formula, space group, case, method, remark, result
SrZnSi3, I4mm, -, r2SCAN+SOC, -, ΔEf -0.17 eV per atom
IrLiNa2Br6, No. 164, -, r2SCAN, -, atomic volume 29.9 Å3/atom
Ti5HfC6, No. 164, -, MS-B86bl, doubtful: it includes the strain energy of another functional's geometry, ΔEf -0.91 eV per atom
V3NbY4Si4, No. 121, -, PBEsol, without LO-TO splitting, highest optical phonon frequency at Γ 361 cm^-1
Zn2CsBO3Cl2, No. 155, -1.5% biaxial strain in the (0001) plane, PBEsol, -, min. optical phonon freq. at Γ (imag. as negative) 33.54 cm^-1
CoRuMo6, No. 200, -, optB86b-vdW, -, electronic density of states near the Fermi level (within about 0.2 eV) 1.307 states/eV per atom; spin polarisation near the Fermi level -1.03 %; largest on-site spin moment 0.773 Bohr magnetons
CsK2Ag3Sb2, R-3m, -, PBEsol, -, atomic volume 31.3 Å3/atom
Al4FeMn3, No. 123, -1.5% biaxial strain in the (110) plane, HSE03, doubtful: it relaxed to a cell whose proportions differ from the given one's by over 8%, magnetic moment per atom 1.62 μB per atom